Simulation summary

rock-salt NbC, sheared by +1.12% between the [110] and [001] axes / HISS (remark: doubtful: the differences between the cells may be largely numerical noise or rounding) / density of states within about 0.2 eV of the Fermi level 0.268 states/eV per atom / mean Fermi velocity 11.04 10⁵ m/s
Ca2AgPd3Al4 [P-4m2] / PBEsol / density of states within about 0.2 eV of the Fermi level 0.596 states/eV per atom
NaAuTe2 [C2/m], +2% isotropic strain within the (001) plane / HSE06 / density of states within about 0.2 eV of the Fermi level 0.144 states/eV per atom
RuIr3 [Pm-3m], fixed ZrIr3 cell / HSE03 / density of states within about 0.2 eV of the Fermi level 0.805 states/eV per atom / mean Fermi velocity 7.332 10⁵ m/s
PdAuCu3 [C2/c], sheared by +3% between the [010] and [100] axes / PBEsol / density of states within about 0.2 eV of the Fermi level 0.311 states/eV per atom / energy relative to the unstrained cell 2.729 meV/atom / shear stress 2.198 GPa
Hf4InGa [C2/m] / TM (remark: doubtful: the average over energy may be far from the value at the Fermi level itself, and can even change the other way) / density of states within about 0.2 eV of the Fermi level 0.633 states/eV per atom
PtMoS4 [C2/m] / SCAN / density of states within about 0.2 eV of the Fermi level 0.506 states/eV per atom
Ti6MgS2 [P-62m] / vdW-DF / density of states within about 0.2 eV of the Fermi level 0.564 states/eV per atom
AgCu4NiSn2 [Pmm2], uniaxial strain ε = -1% along [010] / PBEsol / density of states within about 0.2 eV of the Fermi level 0.347 states/eV per atom / energy relative to the unstrained cell 0.509 meV/atom / uniaxial stress, positive in tension -1.191 GPa
TiFeNiAl [F-43m] / WC / density of states within about 0.2 eV of the Fermi level 0.740 states/eV per atom / mean Fermi velocity 2.793 10⁵ m/s / spin polarisation near the Fermi level 3.58 %
NaSnBi [P63mc] / PBEsol / density of states within about 0.2 eV of the Fermi level 0.133 states/eV per atom
Al2Te5 [C2/m] / r2SCAN / density of states within about 0.2 eV of the Fermi level 0.463 states/eV per atom